DFT results

| formula | symmetry | system | method | remark | surface formation energy with respect to the bulk and H2 molecules [J/m2] |
|---|---|---|---|---|---|
| 4H-SiC(10-10) | - | 5.4 Å layer with hydrogen surface passivation | MACE-MPA-0 (machine-learned potential) | - | -0.429 |
| SnSi2Ge3(11-20) | P3m1, trigonal | 4.1 Å layer with hydrogen surface passivation | DFT (PBEsol) | - | 0.250 |
| Si(111) | - | 12.6 Å layer with hydrogen surface passivation | DFT (r2SCAN) | doubtful: it includes the strain energy of another functional's geometry | 0.125 |
| 2H-Si0.5Ge0.5(11-20) | - | 5.9 Å layer with hydrogen surface passivation | PET-MAD-S 1.6 (machine-learned potential) | - | 0.319 |
| SnSi5(010) | Imm2, orthorhombic | 5.9 Å layer with hydrogen surface passivation | DFT (PBEsol) | - | 0.180 |
| SnGe | F-43m | (110) surface, 6.6 Å film, hydrogen-capped | DFT (PBEsol) | doubtful: it includes the strain energy of another functional's geometry | 0.415 |
| SnGe4Si(100) | Imm2, orthorhombic | 8.2 Å layer with hydrogen surface passivation | DFT (PBEsol) | - | 0.331 |
| GeSi2(001) | C2/m, monoclinic | 4.5 Å layer with hydrogen surface passivation | DFT (PBE) | - | 0.319 |
| diamond (C) | - | (110)-oriented surface, 8.8 Å layer with hydrogen surface passivation | PET-OMAD-S (machine-learned potential) | - | -0.858 |
| hexagonal-diamond Ge(11-20) | P63/mmc, hexagonal | 6.0 Å layer with hydrogen surface passivation | DFT (PBE) | doubtful: it includes the strain energy of another functional's geometry | 0.227 |
| SnSi2(11-20) | P3m1, trigonal | 4.1 Å layer with hydrogen surface passivation | PW91 | doubtful: it includes the strain energy of another functional's geometry | 0.146 |
| ordered Ge0.75Si0.25(100) | C2/m, monoclinic | 19.5 Å layer with hydrogen surface passivation | r²SCAN+rVV10 | doubtful: it includes the strain energy of another functional's geometry | 0.422 |
| Sn2SiGe3(11-20) | P3m1, trigonal | 4.2 Å layer with hydrogen surface passivation | DFT (PBEsol) | - | 0.293 |
| ordered Sn0.25Si0.75(100) | Pmma, orthorhombic | 6.0 Å layer with hydrogen surface passivation | DFT (PBE) | - | 0.129 |
| ordered Si0.5Sn0.5(10-11) | R-3m, rhombohedral | 3.6 Å layer with hydrogen surface passivation | MACE-MPA-0 (machine-learned potential) | - | 0.363 |
| ordered Ge0.8Si0.2(001) | C2/m, monoclinic | 16.5 Å layer with hydrogen surface passivation | DFT (LDA) | doubtful: it includes the strain energy of another functional's geometry | 0.213 |
| ordered Sn0.25Si0.25Ge0.5(11-20) | R3m, rhombohedral | 8.2 Å layer with hydrogen surface passivation | PET-MAD-S 1.6 (machine-learned potential) | - | 0.328 |
| GeSi3 | P21/m | (010) surface, 3.9 Å film, hydrogen-capped | DFT (PBE) | - | 0.181 |